Crystal, Symmetry, Method, Remark, Volume [Å³ per atom]
Sn2Pt2S6TeSe, "Cm, monoclinic", r²SCAN+rVV10, -, 23
MnPd7, "Fm-3m, cubic", MACE-MPA-0 (machine-learned potential), not the ground state, 15
half-Heusler ScPtSb, "F-43m, cubic", BEEF-vdW, -, 22
MgSe, "P4_2/mnm, tetragonal", r2SCAN meta-GGA, -, 27
RuPt3, "Cmmm, orthorhombic", PET-MAD-S 1.6 (machine-learned potential), -, 15
Zr3ScAg4Ga4, C2/m, r2SCAN meta-GGA, -, 18
ReIr3, P63/mmc, r2SCAN meta-GGA, -, 14
WC2, "R-3m, rhombohedral", r2SCAN meta-GGA, -, 9